DFT results

Within ωB97X, Li4Hf3TiRh4Pb4 [P-43m] (remark: doubtful: it includes the strain energy of another functional's geometry) is found to have a ΔE_mix vs. F-43m LiHfRhPb and F-43m LiTiRhPb of 2.601 meV/atom.

tetragonal ordered LiHf0.5Ti0.5RhPb [P-4m2] was studied in ωB97X (remark: doubtful: it includes the strain energy of another functional's geometry), where its ΔE_mix vs. F-43m LiHfRhPb and F-43m LiTiRhPb equals 4.212 meV/atom.